{"compound": "InGaZnO4", "space_group": "P2/m", "system": "S on O's site, Ga and Zn ordered in rows, charge +1, spin 1/2, on the O site with 2 Ga and 2 Zn at a mean 2.03 Å, about Cs symmetry, nucleus: Ga with 3 O at 1.82 to 1.89 Å and 1 S at 2.25 Å, 2.25 Å from the atom with the most spin, mean of 2 alike", "method": "PBEsol on HSE06 geometries", "remark": "this charge is never the stable one; the sign means little, as η is near 1", "quadrupole coupling eQVzz/h of ⁶⁹Ga [MHz]": -25.8}
{"compound": "gallium mononitride", "system": "(V_Ga + Hᵢ) complex, charge +1, spin 3/2, about Cs symmetry, nucleus: Ga with 4 N at 1.93 to 1.94 Å, 1.94 Å from the atom with the most spin, mean of 2 alike, the higher in isotropic coupling's size of 2 such", "method": "DD-PBE0 on HSE06 geometries", "remark": "a state with opposed spins is lower; the ground state is unsure", "quadrupole coupling eQVzz/h of ⁶⁹Ga [MHz]": 11.2, "net spin on the atom (in its Voronoi cell) [electrons]": -0.004}
{"compound": "monoclinic gallium sesquioxide", "system": "(V_Ga + V_O) complex, charge 0, spin 1/2, on the Ga site with 4 O at a mean 1.84 Å and the O site with 3 Ga at a mean 1.91 Å, about Cs symmetry, nucleus: Ga with 4 O at 1.81 to 1.89 Å, 3.29 Å from the atom with the most spin, mean of 2 alike", "method": "hybrid DFT (HSE06)", "quadrupole coupling eQVzz/h of ⁶⁹Ga [MHz]": 18.0, "field-gradient asymmetry η": 0.50, "net spin on the atom (in its Voronoi cell) [electrons]": -0.001}